Computed values

- the gas-phase ligand exchange WH2Cp2 + AlH3 → WH3Cp + AlH2Cp: PBE0-D3(BJ) on a saddle from the learned potential OrbMol-v2 (remark: not checked against measurements; DFT didn't confirm this saddle; strong spin-orbit coupling is left out) saddle-point electronic energy relative to the reactant asymptote on the singlet PES (step 2 of 2) 28.5 kJ/mol